Q: What does HSE06 give for CdHgSeTe (No. 160) ((0001) biaxial strain, ε = +2%)?
A: The calculated bandgap is 0.25 eV.

Q: What does r2SCAN+D3(BJ)-ATM give for phosphorus(III) fluoride (No. 40)?
A: The calculated bandgap is 6.15 eV.

Task: estimate the HSE06 result for In₂Sn (No. 12) (remark: doubtful: it relaxed to a cell whose proportions differ from the given one's by over 8%).
Answer: E_f 0.05 eV/atom

Task: estimate the HSE06 result for ScSbSe (No. 139) (remark: without LO-TO splitting).
Answer: highest-frequency Γ mode without LO–TO splitting 229 cm^-1